hexagonal CsSrCO3F (space group P-6m2), +0.75% equibiaxial strain in (11-20) by DFT (PBEsol) => minimum optical phonon frequency ω_min at the Γ point (imaginary modes negative) 85.48 cm-1, ε_∞ (isotropic average) 2.593, directionally averaged long-wavelength refractive index 1.610